First-principles data

crystal	space group	case	method	remark	result
CuZr₂Ge₄	Cmcm	aluminum dopant on a germanium site (site 2 of 4), 6.25% Al-doped	LDA	-	density of states within about 0.4 eV of the Fermi level 0.344 states/eV per atom
Al₇As₃Sb₄	R3m	-	HSE03	-	computed widest gap near the Fermi level 0.968 eV; computed gap between filled and empty levels 0.968 eV
LaPSe	Pnma	-	HSE06	-	volume 24.7 Å³/atom
GdNbO4	C2/c	Re substituting for Nb, 25% Re	r²SCAN	-	net spin moment of the cell 30 μB; largest spin moment on one atom 6.763 μB
InAl3As4	P1	-	PBEsol	-	mean electron mass 0.08 m_e
NbPd2Al	P4/mmm	neutral Nb-on-Al antisite, 32-atom cell	r²SCAN	-	mean outward shift of the defect site's first shell of neighbours 0.038 Å; largest shift of a host atom 0.073 Å
Pb₃Zr₅Se	P6₃/mcm	phosphorus dopant on a selenium site, substituted fraction x = 1/4	MS1	doubtful: it includes the strain energy of another functional's geometry	substitution energy -0.38 eV
TiCrN	P4/nmm	neutral Ti-on-Cr antisite, 24-atom cell	r2SCAN-L	-	density of states within about 0.4 eV of the Fermi level 0.563 states/eV per atom
PbTa2V2O11	R-3m	-	r²SCAN	-	volume 15.1 Å³/atom
Nb2CrMn	Fm-3m	(110) surface, 8.6 Å film	PET-OMat-S (machine-learned potential)	-	surface energy 2.42 J/m2
Hf4ZrS4Se6	-	sheet	HISS	-	ionization energy 6.75 eV
SrAgBi	P4/nmm	(001) surface, 22.5 Å film	r²SCAN	-	surface energy 0.36 J/m2
chalcopyrite AgGaSe2	I-42d	Ti substituting for Ga, 1 in 8	r2SCAN+rVV10	doubtful: it includes the strain energy of another functional's geometry	substitution energy -0.78 eV
CuAuTiHf	P4mm	-	LDA	-	density of states within about 0.4 eV of the Fermi level 0.565 states/eV per atom
GdCsS₂	R3̄m	neutral vacancy on the cesium sublattice, 28 atoms/cell	PBEsol	-	mean outward shift of the defect site's first shell of neighbours 0.039 Å; largest shift of a host atom 0.127 Å
NbRu5Al4	P4/mmm	(110) surface, 6.4 Å film	PBEsol	-	surface energy 2.55 J/m2
PtAgRbF₆	P312	oxygen dopant on a fluorine site, 5.56% O-doped	r2SCAN+D3(BJ)-ATM	-	computed widest gap near the Fermi level 1.523 eV; computed gap between filled and empty levels 0.732 eV
ZrTiSi4	P-1	(010) surface, 5.0 Å film	HSEsol	doubtful: it includes the strain energy of another functional's geometry	surface energy 1.78 J/m2
GaCr₃Mn₂S₈	R3̄m	neutral chromium antisite on the manganese site, relative to the pure elements, supercell of 28 atoms	BLYP	doubtful: it includes the strain energy of another functional's geometry	defect formation energy 0.67 eV
GdZnPO	R-3m	(11-20) surface, 3.9 Å film	r²SCAN	-	net moment 1.75 μB/atom
MoNbV₂Te₈	Pmm2	-	r2SCAN+rVV10	-	lattice constant a 3.629 Å; lattice constant b 13.78 Å; lattice constant c 6.278 Å
In₄La₅Sr	P4/mmm	(110) surface plane, film thickness 5.5 Å	optPBE-vdW	-	work function 3.16 eV
CrBaSeO₆	C2	neutral copper interstitial, 27 atoms/cell	PBEsol	doubtful	computed widest gap near the Fermi level 0.378 eV
Mo₄W₃HfN₈	Pm	carbon dopant on a nitrogen site (site 2 of 8), substituted fraction x = 1/16	r²SCAN	-	density of states within about 0.4 eV of the Fermi level 0.348 states/eV per atom